Simulation summary

| Formula | Space group | System | Theory | Remark | Result |
|---|---|---|---|---|---|
| isolated neutral V–V diatomic system | - | lowest-energy electronic solution found, vs. two non-interacting atoms | scalar-relativistic CCSD(T) | not checked against measurements | interaction potential at an internuclear distance of 0.25 Å 6187.2 eV; interaction potential at an internuclear distance of 0.3 Å 3981.8 eV; interaction potential at an internuclear distance of 0.35 Å 2661.1 eV; interaction potential at an internuclear distance of 0.4 Å 1853.9 eV; interaction potential at an internuclear distance of 0.45 Å 1343.4 eV; interaction potential at an internuclear distance of 0.5 Å 1001.5 eV |
| HN(CH3)2 adsorbate on the Al/Rh-terminated RhAl(110) facet | - | - | rev-vdW-DF2 | - | shortest N–Al bond length between adsorbate and surface 2.12 Å; adsorbate C–N bond length 1.48 Å |
| first intermediate in the cleavage of the Sn–O bond of the SnO2 cluster model Sn(OH)3-OSn(OH)3 by HF2⁻ in water | - | 3 further explicit waters, etchant at 1 mol/L, a path on which the metal first binds the new group; at this point: with the bond whole and a new group other than water on the metal | ωB97M-V/SMD//B3LYP-D4 | - | Wiberg index of the scissile Sn–O bond to the leaving group 0.46; IAO partial charge of the central Sn 1.99 e; IAO-derived partial atomic charge on the O being displaced -0.88 e; Wiberg bond index (WBI) for the new Sn-F bond 0.46 |
| Mn at the Mo(110)/TiN(111) coincidence interface with Ti-terminated TiN | - | A = 0.98 nm² per solute, coincidence lattice of 14:13 surface meshes, azimuthal rotation 0.8°, TiN strained by 0.2% and -2.7% | PBEsol | the same calculation in r2SCAN missed its lab check; an idealized interface, with no sites tried inside the TiN | Rice-Wang change in cleavage work per impurity atom (negative when embrittling), impurity left on the Mo side of the cleaved interface -0.21 eV |
| gaseous SnMe3(GeH3)⁻ | - | doublet, anion of: (germyl)trimethyltin | ωB97X-D3(BJ) | the ion is at best metastable | largest ∠C–Sn–Ge 157 deg |
| clean RuAl(110) slab | - | F atom (in F5Mo; bonded to Mo, and to Ru of the surface) of reacted MoF6 (split into F5Mo (on Al and Ru) and F (on Al and Ru)), surface coverage 1.00 nm⁻² | PBEsol ΔSCF on r2SCAN+rVV10 geometries | its lab check passed, but had no case like this; other products may be lower | binding energy of the F 1s photoemission line (zero at the Fermi level, calibrated using one measured line) 684.42 eV |
| clean GaN(10-10) surface | - | reaction Zn (adatom) + Ga (top layer) → Zn (top layer) + Ga (adatom) (an adatom's exchange into the top layer), 1.32 nm² surface cell | r2SCAN+rVV10 | - | lower bound on the TS imaginary frequency 91 cm^-1 |
| gaseous ZrCpCl⁺ | - | doublet, cation of: chloro(cyclopentadienyl)zirconium | ωB97X-D3(BJ) | - | Hirshfeld charge q(Zr) 0.93 e; Cp ligand charge (Hirshfeld) 0.23 e; Hirshfeld charge q(Cl) -0.16 e; Hirshfeld spin population ρ_spin(Zr) 0.88; Hirshfeld spin population on the Cp ligand 0.12; Hirshfeld spin population ρ_spin(Cl) 0.01 |
| Ce-substituted Pca2₁ HfO2, 12.5% of cation sites | - | Hf28Ce4O64 SQS (one configuration), (001) film, in-plane strain 0% biaxial, single domain, long axis labelled 1, polarization axis labelled 3 with its sense taken from the fluorite parent | PBEsol | not checked against measurements | C11 359 GPa; C22 382 GPa; C33 376 GPa; C23 137 GPa; C13 122 GPa; C12 148 GPa |
| bare NiSi(010), in the setting Pnma, whose b is the shortest axis | - | F atom (in C4F6, which has no bond to the surface; bonded to C; F-C 1.34 Å; one of 4 alike) of reacted octafluorocyclobutane (split into C4F6 (with no bond to the surface) and 2 × F (on Si)), coverage 0.89 per nm² | PBEsol ΔSCF on r2SCAN+rVV10 geometries | not checked against measurements; the thin slab distorts; the surface is metastable, as it has a lower form; other products may be lower; a charge-transfer final state, so the main line may lie higher | F 1s XPS chemical shift referenced to F bonded to C in the free C4F8 molecule after addition of the adsorbate-free surface's work function -2.10 eV |
| bare Cu(111) | - | ordered monolayer of the thiol C6H5F9S (R-SH → RS* + ½ H2, R = 1H,1H,2H,2H-perfluorohexyl), 3.64 molecules per nm², 2 per cell | rev-vdW-DF2 | not checked against measurements; without the metal adatoms that real thiolates bind | energy change per molecule on reaction of the gas with the uncoated surface (negative if energy is released) -1.53 eV; ΔE_rxn per unit area (vs uncoated surface + gas, negative if exothermic) -5.6 eV/nm² |
| copper dialuminide (CuAl2) | I4/mcm | Cr dopant on a Cu site | r2SCAN + defect scattering theory | not checked against measurements; it's magnetic in only some functionals | isotropic average of the dilute-limit defect resistivity per at.% 8.38 μΩ cm per at.%; a-axis residual resistivity per atomic percent in the dilute limit 8.34 μΩ cm per at.%; out-of-plane (c-axis) residual resistivity per at.%, dilute limit 8.46 μΩ cm per at.% |
| amorphous In-Ga oxide (In:Ga = 1:5) | - | O atom (bonded to 1 In and 2 Ga; 3.48 Å from the defect) at an O vacancy holding one H (charge -1; as H on metal; the missing O was bonded to 3 Ga; nearest metals Ga at 1.9 Å, Ga at 2.0 Å, Ga at 2.6 Å, Ga at 3.2 Å and Ga at 3.4 Å) | LAK on r2SCAN geometries | such values missed their lab check; a learned potential made the glass; metals trap two of the electrons, and in HSE06 such forms are almost never as stable as charge +1 | electric quadrupole coupling constant C_Q of the O-17 nucleus 5.08 MHz |
| otherwise H-terminated Si(001)-(2×1) with a top layer of Ge | - | reaction AsHC(CH3)3* → AsH2* + CH2C(CH3)2(g) (β-hydride elimination; the group's β H atom goes to the As atom that bore the alkyl) at the two atoms of one dimer (Ge-AsHC(CH3)3 and Ge-H), 2.36 nm² surface cell | r2SCAN+rVV10 | not checked against measurements | E_rxn to fully separated products 1.17 eV; ΔE(ads. products), pre-desorption reaction energy 0.98 eV; energy cost of desorbing the gaseous product from the surface 0.19 eV |
| appearance of H⁺ from gaseous LaH3 under electron impact (co-products: LaH2 + 2 e⁻) | - | - | PBE0-D3(BJ)//ωB97X-D3(BJ) | not checked against measurements | thermochemical reaction threshold ΔE(0 K) 16.42 eV |
| clean Si0.75Ge0.25(001)-2×1 | - | band of the antisymmetric Si-H stretch of SiH3 bonded to Si (one mode per cell) at the reacting site after the step SiH4(g) → SiH3* + H* (at the two atoms of one dimer (bare Si and bare Si)), cell area 2.4 nm² | r2SCAN+rVV10 | the product may have lower forms | mean length of the bonds involved in the stretch 1.485 Å; Cartesian force constant of the bonded pair projected onto the bond axis 16.7 eV/Å² |